Computed values

F at an interstitial site in amorphous In-Zn oxide (In:Zn = 1:1 at. ratio), charge -1, as a fluoride ion, with F bonded to In at 2.10 Å, Zn at 2.44 Å, In at 2.45 Å
functional: r2SCAN meta-GGA
remark: a learned potential made the glass
highest harmonic wavenumber of the defect's atoms, with the host held: 404 cm-1
Bader charge of that F: -0.80 e